Computed values

zinc-blende ZnSe [F-43m], Al on Zn's site, charge +1, no free-carrier scattering, 1e20 defects/cm³ | PBEsol (partly with r2SCAN force constants) + T-matrix and Boltzmann transport (remark: the same calculation in r2SCAN missed its lab check on dopants that give free carriers; the defect's scattering is probably a little low) | average phonon-defect relaxation rate 1/τ at 0.5 THz, force-constant change only: 0.0052 ns⁻¹ | average phonon-defect relaxation rate 1/τ at 1 THz, force-constant change only: 0.099 ns⁻¹ | average phonon-defect relaxation rate 1/τ at 1.5 THz, force-constant change only: 2.0 ns⁻¹ | average phonon-defect relaxation rate 1/τ at 2 THz, force-constant change only: 21 ns⁻¹ | average phonon-defect relaxation rate 1/τ at 3 THz, force-constant change only: 30 ns⁻¹
monoclinic ZrO2 [P21/c], interstitial Ni, charge +2, no free-carrier scattering, 1e20 defects/cm³ | r2SCAN + T-matrix and Boltzmann transport (remark: this method missed its lab check on dopants that give free carriers; the defect's scattering is probably a little low; the host's anharmonic force constants fit less well than usual) | average phonon-defect relaxation rate 1/τ at 1.5 THz, force-constant change only: 3.1 ns⁻¹ | average phonon-defect relaxation rate 1/τ at 2 THz, force-constant change only: 6.8 ns⁻¹ | average phonon-defect relaxation rate 1/τ at 3 THz, force-constant change only: 26 ns⁻¹ | average phonon-defect relaxation rate 1/τ at 4 THz, force-constant change only: 79 ns⁻¹ | average phonon-defect relaxation rate 1/τ at 6 THz, force-constant change only: 120 ns⁻¹ | average phonon-defect relaxation rate 1/τ at 8 THz, force-constant change only: 150 ns⁻¹
rutile SnO2 [P42/mnm], S on O's site, neutral, 1e20 defects/cm³ | PBEsol (partly with r2SCAN force constants) + T-matrix and Boltzmann transport (remark: the same calculation in r2SCAN missed its lab check) | average phonon-defect relaxation rate 1/τ at 1.5 THz, force-constant change only: 0.90 ns⁻¹ | average phonon-defect relaxation rate 1/τ at 2 THz, force-constant change only: 4.0 ns⁻¹ | average phonon-defect relaxation rate 1/τ at 3 THz, force-constant change only: 58 ns⁻¹ | average phonon-defect relaxation rate 1/τ at 4 THz, force-constant change only: 53 ns⁻¹ | average phonon-defect relaxation rate 1/τ at 6 THz, force-constant change only: 71 ns⁻¹ | average phonon-defect relaxation rate 1/τ at 8 THz, force-constant change only: 83 ns⁻¹
MgO [Fm-3m], Na at an interstitial site (Na_i), defects of charge +1 at 1 × 10²⁰ cm⁻³, no scattering by free electrons or holes | HSE06 (partly with r2SCAN force constants) + T-matrix and Boltzmann transport (remark: the same calculation in r2SCAN missed its lab check on dopants that give free carriers; the defect's scattering is probably a little low) | average phonon-defect relaxation rate 1/τ at 2 THz, force-constant change only: 1300 ns⁻¹ | average phonon-defect relaxation rate 1/τ at 3 THz, force-constant change only: 400 ns⁻¹ | average phonon-defect relaxation rate 1/τ at 4 THz, force-constant change only: 390 ns⁻¹ | average phonon-defect relaxation rate 1/τ at 6 THz, force-constant change only: 330 ns⁻¹ | average phonon-defect relaxation rate 1/τ at 8 THz, force-constant change only: 180 ns⁻¹ | average phonon-defect relaxation rate 1/τ at 12 THz, force-constant change only: 300 ns⁻¹
ZnInGaO4 [R3m], Li substitutional on Zn (Li_Zn), ordered model, q = -1, n_def = 1×10²⁰ cm⁻³, without phonon-carrier scattering | HSE06 (partly with r2SCAN force constants) + T-matrix and Boltzmann transport (remark: the same calculation in r2SCAN missed its lab check on dopants that give free carriers; the defect's scattering is probably a little low; the real, disordered material conducts heat much less well) | average phonon-defect relaxation rate 1/τ at 0.5 THz, force-constant change only: 0.0020 ns⁻¹ | average phonon-defect relaxation rate 1/τ at 1 THz, force-constant change only: 0.040 ns⁻¹
wurtzite ZnO [P63mc], interstitial Na, charge +1, no free-carrier scattering, 1e20 defects/cm³ | HSE06 (partly with r2SCAN force constants) + T-matrix and Boltzmann transport (remark: the same calculation in r2SCAN missed its lab check on dopants that give free carriers; the defect's scattering is probably a little low) | average phonon-defect relaxation rate 1/τ at 1.5 THz, force-constant change only: 1.8 ns⁻¹ | average phonon-defect relaxation rate 1/τ at 2 THz, force-constant change only: 6.7 ns⁻¹ | average phonon-defect relaxation rate 1/τ at 3 THz, force-constant change only: 59 ns⁻¹ | average phonon-defect relaxation rate 1/τ at 4 THz, force-constant change only: 80 ns⁻¹